Calculated properties

According to r2SCAN meta-GGA, sulfur substituting for oxygen (SO) (site 1 of 2) in Mn₂InTaO₆ (manganese indium tantalum oxide) (No. 146) (1/24 substitution) has a unit cell dimension a of 5.384 angstrom, a unit cell dimension c of 14.39 angstrom, an average nearest-neighbor distance at the 4-coordinate dopant site of 2.392 angstrom and an atomic volume change ΔΩ/Ω_0 of 2.772 %.
At the optB86b-vdW level, NiPt₃Si₄ (nickel platinum silicide) (No. 6) shows a density of states within about 0.4 eV of the Fermi energy of 0.276 states/eV per atom.